According to DFT-r2SCAN, CsKPdCl₄ (Pmmm) (+3% biaxial strain in the (001) plane) has a maximum first-shell Pd–neighbour separation r_max of 2.325 Å and a strain component in the direction normal to (001) of -1.705 %.
At the DFT-r2SCAN level, NbPd₂ (Immm) (at 4 GPa) shows a maximum first-shell Pd–neighbour separation r_max of 2.805 Å and a dilatation ΔV/V of -1.813 %.
At the DFT-r2SCAN level, PdAgO₂ (Pmmm) (+2% biaxial strain in the (001) plane) shows a maximum first-shell Pd–neighbour separation r_max of 2.015 Å and a strain component in the direction normal to (001) of -1.854 %.
According to DFT-PBEsol, CeZrPd₂Sb₂ (C2/m) (+1.5% uniaxial strain along [11-20]) has a maximum first-shell Pd–neighbour separation r_max of 2.909 Å and a mean ε_trans of -0.530 %.
According to DFT-r2SCAN, IrPdO₄ (Cmmm) (+0.75% biaxial strain in the (001) plane) has a maximum first-shell Pd–neighbour separation r_max of 2.040 Å and a strain component in the direction normal to (001) of -0.551 %.
At the DFT-r2SCAN level, Pd₄Au (Immm) shows a maximum first-shell Pd–neighbour separation r_max of 2.879 Å.
According to DFT-r2SCAN, Ca2PdNiZn (Imm2) (at 5 GPa) has a maximum first-shell Pd–neighbour separation r_max of 2.944 Å and a dilatation ΔV/V of -6.370 %.
According to DFT-r2SCAN, MgPd₅ (Cmmm) (at 1.5 GPa) has a maximum first-shell Pd–neighbour separation r_max of 2.792 Å and a dilatation ΔV/V of -0.923 %.
According to DFT-r2SCAN, Pd5Sn (C2/m) (+1.5% biaxial strain in the (010) plane) has a maximum first-shell Pd–neighbour separation r_max of 2.855 Å and a strain component in the direction normal to (010) of -2.152 %.
According to DFT-r2SCAN, ZrPd₃Au₂ (Cmmm) (-1% biaxial strain in the (001) plane) has a maximum first-shell Pd–neighbour separation r_max of 2.927 Å and a strain component in the direction normal to (001) of 1.197 %.
According to DFT-r2SCAN, ZrNbWPd (Immm) has a maximum first-shell Pd–neighbour separation r_max of 3.411 Å.
According to DFT-r2SCAN, PdSbAs (Pmn2₁) (-0.8% biaxial strain in the (001) plane) has a maximum first-shell Pd–neighbour separation r_max of 2.656 Å and a strain component in the direction normal to (001) of 0.513 %.
At the DFT-r2SCAN level, PdAu₄Sn (C2/m) (+0.75% biaxial strain in the (010) plane) shows a maximum first-shell Pd–neighbour separation r_max of 3.048 Å and a strain component in the direction normal to (010) of -1.141 %.